TlGaO₂ (010) surface [Ima2], d_slab = 8.0 Å | GGA-PBEsol | γ_surf: 0.79 J/m2
CsCl-type LaAg [Pm-3m], (110) surface, 8.0 Å film | GGA-PBEsol | γ_surf: 0.88 J/m2
Mg₄Ag₃Sn (11-20) surface [R-3m], d_slab = 9.5 Å | r²SCAN | γ_surf: 0.72 J/m2
TlAsSe₃ (100) surface [P2₁], d_slab = 19.1 Å | HISS (remark: doubtful: it includes the strain energy of another functional's geometry) | γ_surf: 0.31 J/m2
Sc₄Pd₂Ag (0001) surface [R-3m], d_slab = 7.4 Å | PET-OMat-S (machine-learned potential) | γ_surf: 0.86 J/m2
YPt5Al2 [I4/mmm], (100) surface, 6.1 Å film | HSE (remark: doubtful: it includes the strain energy of another functional's geometry) | γ_surf: 1.81 J/m2
ZrAuIn (11-20) surface [P6₃mc], d_slab = 11.4 Å | HSE (remark: doubtful: it includes the strain energy of another functional's geometry) | γ_surf: 1.66 J/m2
Zr₂Ti₂BiSb (100) surface [I4mm], d_slab = 7.9 Å | PET-MAD-S 1.6 (machine-learned potential) | γ_surf: 1.58 J/m2
Ti₄C₂SSe (11-20) surface [P-6m2], d_slab = 8.0 Å | PET-OMat-S (machine-learned potential) | γ_surf: 1.97 J/m2
LiTlHgTe₂ (001) surface [C2/m], d_slab = 9.1 Å | HSE | γ_surf: 0.10 J/m2
LaYAg₂ (110) surface [Fm-3m], d_slab = 5.2 Å | DFT-LDA (remark: doubtful: it includes the strain energy of another functional's geometry) | γ_surf: 1.00 J/m2
Hf2NbCN2 [I4mm], (110) surface, 11.2 Å film | r2SCAN+SOC (remark: doubtful: it includes the strain energy of another functional's geometry) | γ_surf: 1.60 J/m2